Calculated properties

[rMS-RPBEl] ordered Zr0.5Ti1.5Ge (Fmm2, no. 42) (remark: doubtful: it includes the strain energy of another functional's geometry): excess enthalpy over a mechanical mixture of I4/mcm Zr2Ge and I4/mcm Ti2Ge = 28.36 meV/atom